Simulation summary

Pd2AlTe (P4/nmm, tetragonal), (0 0 1)-oriented surface by BEEF-vdW, on RPBE's structures -> energy of adsorption Ead of fluorine at the BEEF-vdW level 0.69 eV